Computed values

| Compound | Space group | Method | Enthalpy of formation [eV per atom] | expt. |
|---|---|---|---|---|
| tetragonal SiP (silicon monophosphide) | P4$_{2}$/m, no. 84 | DFT-r2SCAN | -0.15 | SiP (Cmc21): formation enthalpy = -62 kJ/mol, or -0.321 eV/atom (298 K, relative to white phosphorus) |
| trigonal AlSi$_{2}$S | P-3m1, no. 164 | r²SCAN+D4 | -0.50 | - |
| rhombohedral Si$_{4}$BC$_{4}$P | R3m, no. 160 | DFT-r2SCAN | -0.27 | - |
| monoclinic Mg$_{2}$FeNb$_{2}$O$_{8}$ | C2/c, no. 15 | r²SCAN+U | -2.83 | - |
| Na8(NO3)6(O2) | R-3 | r²SCAN+rVV10 | -0.93 | - |
| triclinic BiZrO$_{4}$ | P-1, no. 2 | DFT-r2SCAN | -2.38 | - |
| orthorhombic RhTe$_{2}$ (rhodium ditelluride) | Pnnm, no. 58 | r²SCAN+rVV10 | -0.43 | - |
| KPt2In | I-42d | r²SCAN+rVV10 | 0.13 | - |
| triclinic BaPbLa$_{2}$Ga$_{2}$O$_{8}$ | P-1, no. 2 | DFT-r2SCAN | -2.69 | - |
| tetragonal Mn$_{5}$FeAs$_{4}$ | P-4m2, no. 115 | DFT-r2SCAN | -0.30 | - |
| rhombohedral HgTaS$_{2}$ | R-3m, no. 166 | r²SCAN+rVV10 | -0.87 | - |
| cubic RhPdBe$_{2}$ | Fm-3m, no. 225 | DFT-PBEsol | -0.67 | - |
| tetragonal Be$_{2}$SiTe$_{4}$ | I-42m, no. 121 | r²SCAN+rVV10 | -0.16 | - |
| Li3Mo2Ir6Ga | Immm | rev-vdW-DF2 | -0.27 | - |
| monoclinic Cu$_{2}$Ta$_{4}$O$_{11}$ | C2/c, no. 15 | r²SCAN+U | -2.71 | - |
| Ga2SnBi2 | I4/mmm | r²SCAN+rVV10 | 0.18 | - |
| monoclinic LiSr$_{2}$InB$_{4}$O$_{10}$ | P2$_{1}$/c, no. 14 | DFT-r2SCAN | -2.72 | - |
| Mo8Si15 | I4/mmm | DFT-r2SCAN | -0.42 | - |
| TlB4N4 | P2/m | r²SCAN+rVV10 | -1.18 | - |
| trigonal Hf$_{6}$CN | P-31c, no. 163 | DFT-r2SCAN | -0.77 | - |
| orthorhombic Er$_{5}$Hg$_{2}$Te$_{2}$ | Cmce, no. 64 | r²SCAN+rVV10 | -0.98 | - |
| AgGeSbO5 | Pna21 | DFT-r2SCAN | -1.36 | - |
| orthorhombic TiMo$_{4}$N$_{3}$ | Cmcm, no. 63 | DFT-r2SCAN | -0.71 | - |
| cubic NaMg$_{6}$GaS$_{8}$ | Fm-3m, no. 225 | r²SCANh | -1.53 | - |